With optB88-vdW, we obtain for the (010) surface of Li2O in Pnma (9.3 Å film) a surface energy of 1.0 J/m2.
With r2SCAN, we obtain for a (100) film of CuAsSe2 (about 8 Å thick (on the ordered crystal's own axes), with Sb for the outermost As) an ionization potential of 4.7 eV.
Calculations on the (100) monoclinic intermetallic FeCo4Ni8 surface in C2/m (11.6 Å thick film) with r2SCAN yield a magnetic moment of 1.2 μB/atom.
Calculations on the (010) face of orthorhombic Na2AgCl3 (sodium silver chloride) in Immm (11.1 Å thick film) with PBEsol+D3(BJ) yield an electron affinity of 2.6 eV.